r²SCAN gives half-Heusler TiIrSb [F-43m] (+1.2% strain applied along the [110] axis) a volume of 19.4 Å³ per atom.
GGA-PBEsol gives rhombohedral Li4AgI5 [R3m] a volume of 32.2 Å³ per atom.